compound	symmetry	case	functional	remark	result	experiment
tetragonal Al4BP5	I-4m2, No. 119	-	MACE-MPA-0 (machine-learned potential)	-	lowest optical phonon frequency at Γ (imaginary shown as negative) 105.5 cm^-1	-
rhombohedral Cu5Ir	R32, No. 155	-	DFT-PBEsol	-	lowest optical phonon frequency at Γ (imaginary shown as negative) 101.8 cm^-1	-
wurtzite AlAs	P63mc, No. 186	uniaxial [0001] strain of -2%	DFT-PBEsol	-	lowest optical phonon frequency at Γ (imaginary shown as negative) 63.65 cm^-1; orientationally averaged electronic relative permittivity ε_r,∞ 9.488; directionally averaged long-wavelength refractive index 3.080	unstrained AlAs (F-43m): refractive index 3.1 (at 676.6 nm); unstrained AlAs (zinc-blende, F-43m): electronic permittivity 8.2
rhombohedral Se3Sr4	R-3m, No. 166	-	DFT-HSE06	-	lowest optical phonon frequency at Γ (imaginary shown as negative) 43.85 cm^-1	-
trigonal AsHgP	P3m1, No. 156	-	DFT-r2SCAN	doubtful: it relaxed to a cell whose proportions differ from the given one's by over 8%	lowest optical phonon frequency at Γ (imaginary shown as negative) 12.91 cm^-1	-
tetragonal F2H4LuSc	I4/mmm, No. 139	-	SevenNet-l3i5 (machine-learned potential)	-	lowest optical phonon frequency at Γ (imaginary shown as negative) -208.6 cm^-1	-
tetragonal CsSbV	P4/nmm, No. 129	-	SevenNet-l3i5 (machine-learned potential)	-	lowest optical phonon frequency at Γ (imaginary shown as negative) 32.95 cm^-1	-
hexagonal InSr2	P-62m, No. 189	-	PET-OMAD-S (machine-learned potential)	-	lowest optical phonon frequency at Γ (imaginary shown as negative) 43.98 cm^-1	-